Rb3Te2Se in #143 by vdW-DF2 => directional harmonic mean hole mass ⟨1/m_h*⟩⁻¹ 1.593 m₀
Sb3Se4 in R-3m by PET-OMat-S (machine-learned potential) (remark: doubtful: it includes the strain energy of another functional's geometry) => formation energy per atom -0.2 eV/atom
SrSeO4 in P21/c by HSE12s => theoretical E_g 6.5 eV
As2S2Se, Zn substituting for As (site 2 of 2) in a sheet, 1 in 8 by HSE06 => E_vac − E_VBM 6.2 eV